First-principles data

Within r2SCAN, the recoil ejection of ZrBr3 from the surface of m-ZrO2(-111) surface, modified from bare by replacing O with 2 Br (6.8 nm⁻²) (entire ZrBr3 fragment knocked perpendicularly away from the surface, initially held by 3 Zr–Br bonds with its Zr atom 2.12 Å lower than the highest atom, lateral cell area 1.33 nm², 0 K) is found to have a mean length of its Zr–Br bonds with the surface prior to the kick of 2.95 angstrom, a pre-kick mean Zr-Br bond length in the group of 2.48 angstrom, a Σq_Bader of the group before the kick of 0.69 e, an initial Bader charge of the Zr recoil atom of 2.17 e and a mean Bader charge ⟨q_Br⟩ of its bonding partners before the recoil of -0.65 e.